| formula | symmetry | functional | formation energy from the elements [eV atom⁻¹] |
|---|---|---|---|
| intermetallic MnPdAu2 | P4/mmm, no. 123 | r²SCAN | -0.29 |
| CuFr2AsI6 | Fm-3m, no. 225 | r2SCAN+rVV10 | -0.81 |
| NaCsGe2Br6 | C2/c, no. 15 | r2SCAN+rVV10 | -1.09 |
| intermetallic Ti3Al2 | R-3m, no. 166 | r²SCAN | -0.35 |
| Na2YbC2O6F | C2/c, no. 15 | r²SCAN | -2.29 |
| intermetallic Pt12ZnGa3 | P4/mmm, no. 123 | r²SCAN | -0.43 |
| potassium protactinium telluride K5Pa3Te8 | R-3m, no. 166 | r2SCAN+rVV10 | -1.21 |
| RbScAsO4F | Pna21, no. 33 | r²SCAN | -2.66 |
| Li2Na3SbO5 | C2/m, no. 12 | r²SCAN | -1.82 |
| Sr (strontium) | P63/mmc, no. 194 | r²SCAN | -0.01 |
| iron indium neptunium oxide FeInNpO6 | P42nm, no. 102 | r2SCAN+U | -2.37 |
| C3H5CdNO2S | P212121, no. 19 | r2SCAN+rVV10 | -0.53 |
| lanthanum cobalt antimonide LaCo2Sb2 | I4/mmm, no. 139 | r²SCAN | -0.49 |
| C24H27N3O8SZn | P1, no. 1 | r2SCAN+rVV10 | -0.32 |
| Sb4O6I | C2/m, no. 12 | r2SCAN+rVV10 | -1.27 |
| lanthanum bismuth nitride La3BiN | Pm-3m, no. 221 | r2SCAN+rVV10 | -1.18 |
| cesium thallium vanadium bromide Cs3TlV2Br9 | C2/m, no. 12 | r2SCAN+U+rVV10 | -1.46 |
| CaSc2Ga6 | Immm | r²SCAN | -0.57 |
| Ti2PdAu6 | C2/m | r²SCAN | -0.33 |
| Cs2MnF6 | Fm-3m | r2SCAN+U | -2.95 |
| PbMoO6Se | P-1, no. 2 | r²SCAN | -1.57 |
| Mg2AlSn | P21/m | r²SCAN | -0.01 |
| scandium titanium niobium nitride Sc3TiNb3N8 | R-3m, no. 166 | r²SCAN | -1.69 |
| yttrium gallium germanide Y3Ga4Ge2 | C2/m, no. 12 | r²SCAN | -0.75 |